DFT results

(101) surface of α-cristobalite SiO2 with a single-silanol density of 4.9 nm⁻², C atom (in C2H6AlO; bonded to 3 H and O) of the adsorbed product of the step O-AlMe2* + N2O → O-AlMe(OMe)* + N2 (earlier: AlMe3 monomer binds at O-H and loses Me as CH4), surface concentration Γ = 0.61 nm⁻² by PBEsol ΔSCF on r2SCAN+rVV10 geometries (remark: its lab check passed, but had no case like this; the product may have lower forms) -> binding energy E_b of the carbon 1s level with respect to the vacuum level of the surface without adsorbates (calibrated to one measured line) 291.79 eV